First-principles data

DFT-PBEsol predicts that cadmium metavanadate (space group No. 38) has a lowest optical phonon at the zone centre (negative if imaginary) of 43.81 cm⁻¹, a mean electronic relative permittivity of 3.771 and a long-wavelength refractive index (mean over directions) of 1.942.
DFT-PBEsol gives Cu1 Ga5 Zr1 (space group No. 123) a lowest optical phonon at the zone centre (negative if imaginary) of 72.88 cm⁻¹, a resistivity from phonons at 300 K (in the basal plane) of 30.37 μΩ cm, a resistivity from phonons at 300 K (along c) of 36.81 μΩ cm, an electron-phonon coupling constant λ of 0.930 and an electrons' mean free path at 300 K of 3.792 nm.
DFT-PBEsol predicts that Pb3 S4 Sn1 (space group No. 166) (+2.4% biaxial strain in the (0001) plane) has a lowest optical phonon at the zone centre (negative if imaginary) of -25.59 cm⁻¹.
DFT-r2SCAN gives HfAl5 (space group Cmmm) (+2% uniaxial strain along [001], other dimensions held) a lowest optical phonon at the zone centre (negative if imaginary) of 156.1 cm⁻¹.
DFT-r2SCAN predicts that Ca1 F4 Tl2 (space group No. 139) has a lowest optical phonon at the zone centre (negative if imaginary) of -46.55 cm⁻¹, a mean electronic relative permittivity of 3.031, a long-wavelength refractive index (mean over directions) of 1.741 and a birefringence (extraordinary less ordinary index) of 0.031.
DFT-r2SCAN gives Ir4 Ni1 (space group No. 166) (-3% biaxial strain in the (0001) plane, other dimensions held) a lowest optical phonon at the zone centre (negative if imaginary) of 72.46 cm⁻¹.
DFT-PBEsol gives Lu3 P6 Y1 Zr2 (space group No. 38) (+1.5% biaxial strain in the (010) plane, other dimensions held) a lowest optical phonon at the zone centre (negative if imaginary) of 78.30 cm⁻¹.
DFT (LDA) gives O1-NiO2 (space group P-3m1) (-1.6% uniaxial strain along [1-100]) (remark: doubtful: it relaxed to a cell whose proportions differ from the given one's by over 8%) a lowest optical phonon at the zone centre (negative if imaginary) of 511.0 cm⁻¹.